When nitrogen substituting for carbon with added hydrogen close to the interface of SiO2 with the (0001) and (000-1) faces of 4H-SiC (3.9 Å from the SiO2/4H-SiC(0001) Si-face interface (interface 1), on the 4H-SiC side) is calculated with HSE (remark: one site in one model), the total spin magnetisation in charge state +1 is 1 μB and the Hirshfeld spin on the main spin-bearing atom, Si, q = +1 is 0.33 μB.
When the Y-Nb pair (Y_Hf–Nb_Hf) in baddeleyite-type hafnia (lowest-energy configuration for each charge state) is calculated with DD-r2SCAN (remark: the supercell may bias an open shell's anisotropy; not checked against measurements), the ∂E^f/∂ε_biax, (001) plane, tensile ε > 0, q = -1, EF = VBM is -131 meV/% and the dE^f/dε under [100] uniaxial tension, charge state -1, EF = EV is -81 meV/%.
When rutile TiO2 with 2 Ga for Ti and 1 Mo for Ti in 16 formula units (lowest arrangement found, stress-free, space group Cm, the ideal rutile cell's axes a ≤ b) is calculated with GGA-PBEsol (remark: the same calculation in PBEsol on the r2SCAN+rVV10 structure missed its lab check), the high-frequency dielectric constant along a is 6.88, the ion-clamped dielectric constant along b is 6.88 and the ε^∞_cc is 8.18.
When a Zn atom (bonded to 4 O; 3.90 Å from the defect) at interstitial H (charge -1; as a hydroxyl; nearest metals Ga at 2.4 Å, Ga at 2.5 Å, In at 2.6 Å, Ga at 2.8 Å and In at 3.2 Å) in non-crystalline In–Ga–Zn oxide with [In]:[Ga]:[Zn] = 2:3:1 is calculated with HSE06 on r2SCAN geometries (remark: such values missed their lab check; a learned potential made the glass; the structure isn't a minimum in HSE06; metals trap two of the electrons, and in HSE06 such forms are almost never as stable as charge +1; the sign means little, as η is near 1), the ⁶⁷Zn C_Q is 8.1 MHz.
When the reaction Rh(EtCp)(cod)* + H* → Rh(cod)* + EtCpH* on Rh(100) (EtCpH: 1-ethylcyclopentadiene, cod: 1,5-cyclooctadiene) is calculated with harmonic transition-state theory on rev-vdW-DF2 (remark: this method missed its lab check on barriers; an adsorbed state has a lower form, perhaps behind a barrier; the program warned about an electronic state; only an estimate, as no saddle converged), the log10 of the forward rate constant in site⁻¹ s⁻¹ at 200 °C and unit coverages is 3.0, the log10 of the forward rate constant in site⁻¹ s⁻¹ at 300 °C and unit coverages is 4.7 and the log10 of the forward rate constant in site⁻¹ s⁻¹ at 400 °C and unit coverages is 5.9.
We ran HSE06 on r2SCAN geometries on an O atom (bonded to 3 In; 3.13 Å from the defect) at an O vacancy (charge +2; the missing O was bonded to 2 In and 2 Zn; nearest metals Zn at 2.2 Å, Zn at 2.7 Å, In at 2.8 Å, In at 3.0 Å and Zn at 3.1 Å) in amorphous In-Zn-O with In:Zn = 1:2 (remark: such values missed their lab check; a learned potential made the glass) and found that its nuclear quadrupole coupling constant C_Q of ¹⁷O is 4.90 MHz.
When intact adsorbed Hf(NMe2)4 on AlN(10-10) surface with every topmost Al capped by one OH and every topmost N by one H (adsorption density 1.08 nm⁻²) is calculated with r2SCAN on r2SCAN+rVV10 geometries (remark: the surface is metastable, as it has a lower form; at best metastable, as a reacted form is lower), the vacuum-level shift upon adsorption (vs. the adsorbate-free surface) is 0.27 eV.
We ran r2SCAN + Landauer transport on zinc at a Σ13 (510)[001] symmetrical tilt grain boundary in body-centered cubic molybdenum (replacing Mo, 1.32 solute atoms per nm²) (remark: this method missed its lab check on pure metals' clean boundaries; may not be converged) and found that its solute-induced increase in specific grain boundary resistance is 0.078 fΩ m², its RA product is 0.666 fΩ m², its mean electron reflection probability is 45.1 % and its Landauer conductance per unit area is 0.6771 ×10¹⁵ S/m².